1. ScGaAl₂N₄ [Pm], biaxial ε∥ = -1.6%, (001) plane: PBE (remark: doubtful) direction-averaged hole mass mh (harmonic mean) 1.388 mₑ
2. Hf3ZrSe8 [C2/m], +2% biaxial strain in the (100) plane: PBE direction-averaged hole mass mh (harmonic mean) 0.523 mₑ
3. Ti₂Pt₂SiGe [P4̄m2]: PBEsol direction-averaged hole mass mh (harmonic mean) 0.698 mₑ, modulus of rigidity (Hill average) 68.93 GPa, modulus of elasticity (Hill average) 182.6 GPa, elastic stiffness constant C11 279.3 GPa, elastic stiffness constant C12 98.06 GPa
4. PbCdSSe [R3m], biaxial ε∥ = +3%, (0001) plane: r2SCAN+rVV10 direction-averaged hole mass mh (harmonic mean) 0.567 mₑ, ΔE vs. the undeformed cell 13.46 meV per atom, mean in-plane normal stress in the tension-positive convention 2.952 GPa